Calculated properties

Cs3Mg2H7 in No. 139 | r2SCAN | electron effective mass 0.75 m_e
NbNiSb in No. 62 | r2SCAN | mean Bader charge (Nb) 0.96 e | mean Bader charge (Ni) -0.56 e | mean Bader charge (Sb) -0.41 e
Hf2FeCoIr2In2 in No. 115 | r2SCAN | mean Bader basin volume (Hf) 12.9 Å³ | mean Bader basin volume (Fe) 14.0 Å³ | mean Bader basin volume (Co) 14.1 Å³ | mean Bader basin volume (Ir) 22.9 Å³ | mean Bader basin volume (In) 15.8 Å³
MgPuI6 in No. 162 | r2SCAN+rVV10 | largest spin moment within a sphere 4.31 μB
Mg5Zn24 in No. 217 | r2SCAN | permittivity at 633 nm (ε1) -33 | permittivity at 633 nm (ε2) 29
SnV4Te8 in F-43m | r2SCAN+rVV10 | electrons per atom (filled shells, Sn 5s) 1.5 | band centre from the Fermi level (filled shells, Sn 5s) -8.20 eV | electrons per atom (filled shells, Sn 5p) 2.3 | electrons per atom (filled shells, V 3d) 3.8 | band centre from the Fermi level (filled shells, V 3d) -1.55 eV | electrons per atom (filled shells, Te 5s) 1.8
Ti3Ir2Au in No. 123 | r2SCAN | interband ε2 (0.5 eV) 56 | interband ε2 (0.75 eV) 45 | interband ε2 (1 eV) 39 | interband ε2 (1.25 eV) 27 | interband ε2 (1.5 eV) 24 | interband ε2 (2 eV) 21
Gd2H4S in No. 166 | r2SCAN | shear modulus 61.8 GPa | Young's modulus 150 GPa | Poisson ratio 0.21 | density 6.73 g/cm³ | hydrostatic bulk modulus 87.5 GPa | universal anisotropy index 0.33
CsKNbSe2S in No. 12 | r2SCAN+rVV10 | electron effective mass 1.50 m_e
ordered Hf0.8Ti0.2C in No. 87 | r2SCAN | plasma frequency 3.55 eV | rms Fermi velocity 6.96 ×10⁵ m/s | resistivity times mean free path 28.4 ×10⁻¹⁶ Ω m² | lowest plasma frequency 3.52 eV | highest plasma frequency 3.61 eV | resistivity times mean free path along best axis 27.6 ×10⁻¹⁶ Ω m²
Y2Co2Ga3 in No. 12 | r2SCAN | shear modulus 46.0 GPa | Young's modulus 118 GPa | Poisson ratio 0.28 | density 6.84 g/cm³ | hydrostatic bulk modulus 88.1 GPa | universal anisotropy index 0.91
FeSiF6 in P-1 | r2SCAN+U | log moment slope with log volume 0.00 | hydrostatic bulk modulus 29.7 GPa
YMgZr2Ir4 in No. 166 | r2SCAN | field gradient Vzz (Zr) 1.58 ×10²¹ V/m² | field gradient's asymmetry (Zr) 0.00 | quadrupole coupling size (Zr) 6.72 MHz | highest NQR line (Zr) 2.02 MHz
PrB3O6 (praseodymium metaborate) in No. 15 | r2SCAN | hole mass (normal to the bc plane) 1.2 m_e | hole mass (along c) 5.0 m_e | hole mass (along b) 6.4 m_e
Cu7Ag2 in No. 139 | r2SCAN | formation energy 0.06 eV/atom
NiPtCuGa in Pmmm | r2SCAN | colour CIELAB (L*) 82 | colour CIELAB (a*) 2 | colour CIELAB (b*) 3 | colour CIELAB (C*) 4
ScCoSi3 in No. 107 | r2SCAN | reflectance (450 nm) 57 % | reflectance (550 nm) 59 % | reflectance (633 nm) 60 % | reflectance (650 nm) 60 %
CaPaBr6 in C2/m | r2SCAN+rVV10 | electron mass (along [101]) 2.3 m_e | electron mass (along [10−1]) 46 m_e
Ca2Ir3Zn in No. 166 | r2SCAN | states at the Fermi level per eV per atom of its element (Ca 3d) 0.18 | states at the Fermi level per eV per atom of its element (Ir 5d) 0.98 | states at the Fermi level per eV per atom of its element (Zn 3d) 0.024
PrFeSi in No. 129 | r2SCAN | states at the Fermi level per eV per atom of its element (Pr 5d) 0.92 | states at the Fermi level per eV per atom of its element (Fe 3d) 0.82 | states at the Fermi level per eV per atom of its element (Si 3p) 0.12
Ta3Cr2Ru in P4/mmm | r2SCAN | electrons per atom (filled shells, Ta 5d) 3.9 | band centre from the Fermi level (filled shells, Ta 5d) -2.59 eV | electrons per atom (filled shells, Cr 3d) 5.2 | band centre from the Fermi level (filled shells, Cr 3d) -1.62 eV | electrons per atom (filled shells, Ru 4d) 7.3 | band centre from the Fermi level (filled shells, Ru 4d) -3.31 eV
La2IrSi in No. 11 | r2SCAN | volume 25.4 Å³/atom
Po3Br in No. 2 | r2SCAN+rVV10 | mean Bader basin volume (Po) 37.0 Å³ | mean Bader basin volume (Br) 35.1 Å³
Ag2Ta4O11 in R-3c | r2SCAN | bulk over shear modulus 4.05 | longitudinal sound speed 5.25 km/s | transverse sound speed 2.27 km/s | mean sound speed 2.56 km/s | Debye temperature 332 K | minimum lattice thermal conductivity 1.0 W/(m K)